Computed values

Compound  Space group  Case  measured  Method  Result
ordered Hf0.5Zr0.5W2  F-43m, no. 216  biaxially strained by +1.5% in the (001) plane  -  PBE  volume 18.8 Å³/atom
tetragonal perovskite BaTiO3  -  -  band gap 3.25 eV  GW (G₀W₀@PBE)  computed band gap 3.32 eV